## a 5-layer stack of WS2 in AbA CaC AbA BaB AbA stacking, sites lettered from the bottom, anions in capitals
rev-vdW-DF2 results
remark: not checked against measurements; this method probably binds layers somewhat too strongly
Eb per interface: 22.71 meV/Å²

## a 3-layer stack of MoSe2 in AbA BcB CbC stacking, sites lettered from the bottom, anions in capitals
optB86b-vdW results
remark: not checked against measurements; sensitive to the choice of valence shells
Eb per interface: 25.14 meV/Å²

## SnSSe/PtSe2 heterobilayer (SnSSe on top, ordered S-Sn-Se from the bottom) under interlayer sliding from AbC AbC to AbC BcA stacking, stacking sequence read from the bottom up, capital letters denote anions, lattice-matched by strain
rev-vdW-DF2 results
remark: not checked against measurements; sensitive to the choice of valence shells
interlayer binding energy in AbC AbC stacking: 20.39 meV/Å²
interlayer slip barrier from AbC AbC stacking: 34.78 meV per unit cell
areal sliding energy barrier out of AbC AbC stacking: 2.880 meV/Å²
energy barrier for sliding out of AbC BcA stacking: 20.84 meV per unit cell
peak shear stress τ_max, sliding from the AbC AbC stacking: 674 MPa

## monolayer H-WTe2 on a polar monolayer of α-In2Se3, 2×2 on √3×√3 cells, rotated by 30°, the polar layer strained to fit, the polar layer's dipole towards H-WTe2, which lies on its fourfold side
rev-vdW-DF2 results
remark: not checked against measurements; sensitive to the choice of valence shells
interlayer E_bind: 15.23 meV/Å²
interlayer distance between facing atomic planes: 3.570 Å

## bilayer of α-In2Se3-type Ga2Te3 (fourfold side down) sliding from AbBcA BaAcB to AbBcA CbBaC stacking, anion positions in capital letters, lowest atomic plane first
rev-vdW-DF2 results
remark: not checked against measurements; rough, as the gap is nearly or fully closed; a layer's own planes slip at some shifts, so it may keep its form only by symmetry; sensitive to the choice of valence shells
interlayer binding energy (in AbBcA CbBaC stacking): 18.99 meV/Å²

## a bilayer of HfSSe (Se-Hf-S from the bottom) on ZrS2 sliding from AbC AbC to AbC BcA stacking, sites lettered from the bottom, anions in capitals, strained to a common lattice
rev-vdW-DF2 results
remark: not checked against measurements; sensitive to the choice of valence shells
interlayer binding energy in AbC AbC stacking: 19.78 meV/Å²
interlayer slip barrier from AbC AbC stacking: 32.82 meV per unit cell
areal sliding energy barrier out of AbC AbC stacking: 2.819 meV/Å²
energy barrier for sliding out of AbC BcA stacking: 2.70 meV per unit cell
peak shear stress τ_max, sliding from the AbC AbC stacking: 515 MPa

## antiparallel bilayer of CdI2-type ZnBr2 on GaSe sliding from AbbA BaC to AbbA CbA stacking, stacking sequence read from the bottom up, capital letters denote anions, lattice-matched by strain
optB86b-vdW results
remark: not checked against measurements; sensitive to the choice of valence shells
interlayer binding energy (in AbbA CbA stacking): 17.60 meV/Å²
sliding barrier out of AbbA CbA stacking: 13.56 meV per unit cell
sliding barrier per area (out of AbbA CbA stacking): 1.108 meV/Å²
ΔE_slide out of AbbA BaC stacking: 11.97 meV per unit cell
peak interlayer shear stress (out of AbbA CbA stacking): 251 MPa